crystal & space group & system & theory & remark & result & measured \\
\hline
tetragonal AlGa$_{2}$Ta & I4/mmm & - & DFT-LDA & - & calculated electronic band gap 0.00 eV & - \\
monoclinic Si$_{2}$Sn$_{3}$ & Cm & - & r2SCAN+SOC & - & D(E) averaged from about 0.4 eV below to about 0.4 eV above E$_{F}$ 0.123 states/eV per atom & - \\
hexagonal SrZn$_{2}$ & P6$_{3}$/mmc & (10$\bar{1}$0) facet, film 15.0 angstroms in thickness & HSE12s & doubtful: it includes the strain energy of another functional's geometry & surface formation energy 0.49 J/m2 & - \\
monoclinic IrLa$_{4}$SSe$_{2}$ & P2/m & neutral vacancy on the Ir sublattice, relative to the pure elements, supercell of 32 atoms & BLYP & doubtful: it includes the strain energy of another functional's geometry & energy of formation 2.31 eV & - \\
Ag8P & I4/mmm & (110) surface, 12.1 Å film & HSE12s & doubtful: it includes the strain energy of another functional's geometry & surface formation energy 0.87 J/m2 & - \\
orthorhombic beryllium silicon nitride & Pna2$_{1}$ & (010) facet, film 5.7 angstroms in thickness & rSCAN & doubtful: it includes the strain energy of another functional's geometry & surface formation energy 2.45 J/m2 & - \\
hexagonal gallium(III) sulfide & - & I incorporated on the S sublattice (site 3 of 3), 1 out of 18 & DFT-LDA & - & calculated max. energy gap near E$_{F}$ 1.106 eV; calculated HOMO-LUMO energy gap ΔE$_{HL}$ 0.000 eV & undoped Ga2S3 (Cc): band gap 2.8 eV \\
monoclinic Al$_{5}$Cu$_{3}$IrRu & Cm & - & HSE03 & - & calculated electronic band gap 0.00 eV & - \\
monoclinic AlAs$_{6}$GaIn$_{4}$ & Pm & neutral interstitial H atom, relative to the pure elements, supercell of 24 atoms & PET-OMat-S (machine-learned potential) & - & energy of formation 0.87 eV & - \\
MoSSe$_{3}$W & - & neutral vacancy on the Se sublattice (site 1 of 3) in a sheet, relative to the pure elements, supercell of 36 atoms & DFT (PBEsol) & - & energy of formation 2.59 eV & - \\
orthorhombic Al$_{4}$AsGaP$_{4}$ & Imm2 & - & DFT (PBEsol) & - & volume per atom 20.9 Å³/atom & - \\
tetragonal gadolinium vanadate (GdVO$_{4}$) & I4$_{1}$/amd & Cl incorporated on the O sublattice, 1 out of 24 & hybrid DFT (HSE06) & doubtful & calculated max. energy gap near E$_{F}$ 2.624 eV & - \\
orthorhombic TiZn$_{6}$Zr$_{5}$ & Cmmm & (010) facet, film 13.8 angstroms in thickness & r2SCAN+rVV10 & - & D(E) averaged from about 0.2 eV below to about 0.2 eV above E$_{F}$ 0.584 states/eV per atom & - \\
tetragonal HfMo$_{3}$Nb$_{2}$ & P4/mmm & Zr incorporated on the Nb sublattice, 1 out of 8 & r2SCAN+SOC & doubtful: it includes the strain energy of another functional's geometry & ΔE$_{sub}$ 0.57 eV & - \\
CrNbCN & R3m & neutral N-on-C antisite, 28-atom cell, from the pure elements & DFT (r2SCAN) & - & energy of formation -1.10 eV & - \\
orthorhombic S$_{4}$SnW & Pmmn & nanosheet, 2-layer slab & hybrid DFT (HSE06) & - & D(E) averaged from about 0.2 eV below to about 0.2 eV above E$_{F}$ 0.186 states/eV per atom & - \\